{"formula": "Tl3Cu2HgF9", "sg": "P-3m1", "xc": "DFT (r2SCAN)", "theoretical full band gap of the gapped spin channel [eV]": 2.90}
{"formula": "ScPtAuIn intermetallic", "sg": "F-43m", "xc": "DFT (r2SCAN)", "ε′(633 nm)": -8.2, "ε″(633 nm)": 6.3}